DFT results

compound  symmetry  functional  high-frequency dielectric constant ε_∞ (r2SCAN)
Ba4Ga2HfTeO12  C2/m  r2SCAN  4.30
RbCuZnS2  I-4m2  r2SCAN  5.03
tetragonal InGaAl2Sb4  I-42m, #121  r2SCAN  11.76
orthorhombic Mg18Ti6O23  Pmmm, #47  r2SCAN  5.30